Q: What does HSE06 on r²SCAN+rVV10 geometries give for a freestanding (001)-oriented monoclinic Hf0.5Zr0.5O2 (P21/c) thin film with a thickness of 4 cation layers (alternating Hf/Zr atomic layers, clean surfaces) (remark: this method missed its lab check; the k-mesh can miss a band edge)?
A: The E_vac − E_VBM(bulk) on the side with the higher vacuum level is 8.46 eV and the ionization energy from the bulk VBM at the surface with the lower vacuum level is 8.41 eV.

Q: What does one-shot HSE06 on r²SCAN+rVV10 orbitals and geometries give for a freestanding (001)-oriented monoclinic HfO2 (P21/c) thin film with a thickness of 6 cation layers (lattice relaxed parallel to the surface, original as-cut areas, both faces bare) (remark: not checked against measurements; the k-mesh can miss a band edge)?
A: The ionisation potential averaged over the two faces is 8.69 eV, the χ (mean of both faces) is 2.84 eV and the calculated band gap (counting any surface states) is 5.8 eV.

Task: estimate the r²SCAN+rVV10 result for an isolated slab with 6 metal-atom layers built from bulk P42/nmc ZrO2 in the (001) orientation (3.6 x 3.6 x 5.2 Å reference cell for hkl, uncovered surfaces) (remark: not checked against measurements; the k-mesh can miss a band edge).
Answer: ionisation potential averaged over the two faces 7.60 eV, χ (mean of both faces) 3.69 eV and calculated band gap (counting any surface states) 3.9 eV